Calculated properties

amorphous Si3N4 with 4.3 NH2 and 4.3 NH per nm², HfCl4 adsorbed on a full inhibitor layer of benzotriazole (bound by benzotriazole + NH2* → C6H4N3* + NH3; 3.4 per nm²), 1.16 nm² cell, gas at 10 Pa
functional: transition-state theory on ωB97M-V//r²SCAN+rVV10
remark: not checked against measurements; one patch of a glass that a learned potential made; the slab has a lower form; with estimated vibrations
log10 of the equilibrium fractional coverage by the intact molecule, ignoring reactions (250 °C): -6.1

amorphous InGaZnO4 (cooled at 3 K/ps), In atom (bonded to 5 O; to 4 O without the defect; 2.59 Å from the defect) at interstitial H (charge -1; as a hydroxyl; nearest metals Ga at 2.4 Å, In at 2.5 Å, Zn at 2.6 Å, In at 2.6 Å and Ga at 3.5 Å)
functional: LAK on r²SCAN geometries
remark: such values missed their lab check, which had only other elements; a learned potential made the glass; metals trap two of the electrons, and in HSE06 such forms are almost never as stable as charge +1; includes a lasting rearrangement of the glass
quadrupole coupling C_Q of ¹¹⁵In: -267 MHz